Computed values

crystal & space group & system & functional & remark & result \\
\hline
LaPtSn & P-6m2, no. 187 & - & MS-PBEl & - & density of states within about 0.4 eV of the Fermi level 0.552 states/eV per atom \\
rock-salt BaO & Fm-3m, no. 225 & - & rigid-ion Morse (force field) & - & energy relative to the P63/mmc structure -68.76 meV/atom \\
ScZrSnN & P6₃mc, no. 186 & in the ScTiSnN lattice & r2SCAN & - & phonon-limited resistivity at 300 K 15.9 μΩ cm \\
AuInSSe & I2₁2₁2₁, no. 24 & - & SevenNet-0 (machine-learned potential) & - & volume 26.5 Å³ per atom \\
BaIrSnO₆ & P312, no. 149 & - & rev-vdW-DF2 & not the ground state & density of states within about 0.2 eV of the Fermi level 0.429 states/eV per atom; spin polarisation near the Fermi level 48.34 %; largest spin moment on one atom 1.359 μB \\
Rb₂Li₂ZnCdSe₄ & C222, no. 21 & - & MACE-MPA-0+D3(BJ) (machine-learned potential) & - & shear modulus (Hill average) 15.13 GPa; Young's modulus (Hill average) 37.85 GPa; Poisson's ratio (Hill average) 0.251; longitudinal speed of sound in a polycrystal 3.184 km/s; transverse speed of sound in a polycrystal 1.837 km/s; elastic Debye temperature 207.3 K \\
SrPd₂Pt₂Ag & Imm2, no. 44 & - & PBEsol & without LO-TO splitting & highest zone-center phonon 257 cm⁻¹ \\
HgMg3Te2Se2 & Amm2 & - & LDA & - & hole mass (harmonic mean over directions) 0.238 m_e; shear modulus (Hill average) 13.73 GPa; Young's modulus (Hill average) 37.41 GPa; highest zone-centre vibration of the computed cell 298.0 cm⁻¹; energy of mixing from HgMg3Te4 and HgMg3Se4 in the Amm2 structure 14.29 meV/atom; Poisson's ratio (Hill average) 0.363 \\